DFT results

- L12 Tl3Yb(111) surface, 5.4 Å film: MVS (remark: doubtful) work function 3.66 eV
- PtSrBaSi, thin (11-20)-oriented layer, about 11 Å thick (on the ordered crystal's own axes), with La for the outermost Ba: HISS+SOC work function 3.03 eV
- Ti6Al2C, (111) film, about 14 Å thick (on the ordered crystal's own axes): SOGGA work function 4.32 eV
- orthorhombic MoW2Nb2Ta(010) surface (Amm2), 4.5 Å film: DFT (r2SCAN) work function 4.55 eV
- orthorhombic LuB2C(010) surface (Pbam), 13.5 Å film: hybrid DFT (HSE06) work function 3.63 eV
- monoclinic LaBa3S4(110) surface (P2/c), 11.1 Å film: r²SCAN+SOC work function 1.40 eV
- Ti6Al2O, (0001) film, about 9 Å thick (on the ordered crystal's own axes), with Sn for the outermost Ti: DFT-PBEsol work function 4.22 eV
- monoclinic Ga2Ni4La2Ca(010) surface (C2/m), 6.2 Å film: hybrid DFT (HSE06) work function 2.90 eV
- cubic FeMnAs(110) surface (F-43m), 9.6 Å film: DFT (LDA) (remark: doubtful) work function 4.84 eV
- tetragonal Al2AgZr2(100) surface (P4/mbm), 6.6 Å film: vdW-DF3-opt2 work function 3.95 eV
- AlCu2Co, thin (11-20)-oriented layer, about 8 Å thick, with Sn for the outermost Al: DFT-PBEsol work function 4.42 eV
- tetragonal AuRhMg2(110) surface (P4/mmm), 11.4 Å film: r²SCAN+D3(BJ)-ATM work function 4.37 eV